{"compound": "Cu₂NbO₆V", "space_group": "R3", "system": "-4.5% [0001] uniaxial strain, lateral dimensions fixed", "method": "WC", "remark": "doubtful", "harmonic mean of the directional hole effective masses [m₀]": 2.567}
{"compound": "Ti2RuNiBi2", "space_group": "I-42d", "method": "r2SCAN meta-GGA", "harmonic mean of the directional hole effective masses [m₀]": 0.654, "shear modulus (VRH average) [GPa]": 51.76, "Hill-averaged Young's modulus [GPa]": 137.1, "stiffness matrix element C11 [GPa]": 209.7, "stiffness matrix element C12 [GPa]": 90.79}
{"compound": "AuPF6", "space_group": "C2/c", "method": "r2SCAN meta-GGA", "remark": "doubtful: it relaxed to a cell whose proportions differ from the given one's by over 8%", "harmonic mean of the directional hole effective masses [m₀]": 5.880, "E − E(Fm3̄m) [meV atom⁻¹]": -51.87}
{"compound": "In2Ga2STe3", "space_group": "P3m1", "method": "HLE17", "harmonic mean of the directional hole effective masses [m₀]": 0.311}
{"compound": "AgC₆F₅", "space_group": "Cmcm", "method": "optPBE-vdW", "harmonic mean of the directional hole effective masses [m₀]": 1.075}
{"compound": "C₈H₆BrN₃O₂", "space_group": "P1̄", "system": "biaxially strained by +1.2% in the (001) plane", "method": "rVV10", "harmonic mean of the directional hole effective masses [m₀]": 2.190, "ΔE vs. the undeformed cell [meV atom⁻¹]": 0.316, "half-trace of the in-plane stress tensor (compression negative) [GPa]": 0.365}
{"compound": "B₂GeHgO₆", "space_group": "R3̄", "method": "r2SCAN meta-GGA", "harmonic mean of the directional hole effective masses [m₀]": 1.705}
{"compound": "AsHSrZn", "space_group": "R3̄m", "system": "keeping the CaZnAsH lattice", "method": "GGA-PBEsol", "harmonic mean of the directional hole effective masses [m₀]": 0.255}
{"compound": "rhombohedral KNbO₃", "system": "+1.5% shear deformation between [112̄0] and [11̄00]", "method": "DFT-LDA", "remark": "doubtful", "harmonic mean of the directional hole effective masses [m₀]": 1.418}
{"compound": "C₅H₄N₂O₃S₂", "space_group": "P1̄", "system": "under biaxial strain of -3.6% in the (001) plane, other dimensions fixed", "method": "rVV10", "remark": "doubtful", "harmonic mean of the directional hole effective masses [m₀]": 1.694}
{"compound": "Sc3IrO6", "space_group": "R-3", "method": "r2SCAN meta-GGA", "remark": "doubtful", "harmonic mean of the directional hole effective masses [m₀]": 2.348}
{"compound": "CClSb", "space_group": "I4mm", "method": "PBEsol+D3(BJ)", "remark": "doubtful", "harmonic mean of the directional hole effective masses [m₀]": 1.545}
{"compound": "AuGaSe₄Sn", "space_group": "I4̄", "method": "vdW-DF", "harmonic mean of the directional hole effective masses [m₀]": 0.271}
{"compound": "β-O", "space_group": "R3̄m", "method": "r²SCAN+D3(BJ)", "remark": "doubtful", "harmonic mean of the directional hole effective masses [m₀]": 4.692}
{"compound": "BrCl₄InK₄", "space_group": "Cm", "system": "biaxially strained by +1.2% in the (001) plane", "method": "SOGGA", "harmonic mean of the directional hole effective masses [m₀]": 0.990}
{"compound": "ordered Ba₀.₅Sr₀.₅Se₀.₇₅Te₀.₂₅", "space_group": "I4/mmm", "system": "pressurized to 8 GPa", "method": "DFT-LDA", "remark": "doubtful", "harmonic mean of the directional hole effective masses [m₀]": 0.329}
{"compound": "Ba₂Br₂FH", "space_group": "P4̄m2", "method": "GGA-PBEsol", "harmonic mean of the directional hole effective masses [m₀]": 1.870, "shear modulus (VRH average) [GPa]": 18.66, "Hill-averaged Young's modulus [GPa]": 48.28, "stiffness matrix element C11 [GPa]": 67.21, "stiffness matrix element C12 [GPa]": 24.39}
{"compound": "CdZn5Se4Te2", "space_group": "P31m", "method": "r2SCAN meta-GGA", "harmonic mean of the directional hole effective masses [m₀]": 0.296}
{"compound": "In₂O₆W", "space_group": "I4̄2m", "method": "r2SCAN meta-GGA", "harmonic mean of the directional hole effective masses [m₀]": 1.539, "shear modulus (VRH average) [GPa]": 50.04, "Hill-averaged Young's modulus [GPa]": 135.4, "stiffness matrix element C11 [GPa]": 190.7, "stiffness matrix element C12 [GPa]": 148.5}
{"compound": "BrF₃Rb₄", "space_group": "Pmmm", "method": "r2SCAN meta-GGA", "remark": "doubtful", "harmonic mean of the directional hole effective masses [m₀]": 1.724}
{"compound": "β-Si3N4", "space_group": "P63/m", "system": "-2.4% uniaxial strain along [0001]", "method": "r²SCAN+rVV10", "remark": "doubtful", "harmonic mean of the directional hole effective masses [m₀]": 1.208}
{"compound": "C₁₄H₁₂O₈S₄", "space_group": "P1̄", "system": "under uniaxial strain of +1% in the [001] direction", "method": "rVV10", "remark": "doubtful: the cell isn't fully relaxed", "harmonic mean of the directional hole effective masses [m₀]": 2.157, "ΔE vs. the undeformed cell [meV atom⁻¹]": 0.116, "uniaxial stress σ (positive in tension) [GPa]": 0.193}
{"compound": "ordered SnS₁.₅Se₀.₅", "space_group": "P3m1", "method": "rev-vdW-DF2", "harmonic mean of the directional hole effective masses [m₀]": 0.441}
{"compound": "C2H5N11O2", "space_group": "P-1", "system": "at 3 GPa", "method": "rVV10", "remark": "doubtful", "harmonic mean of the directional hole effective masses [m₀]": 8.461}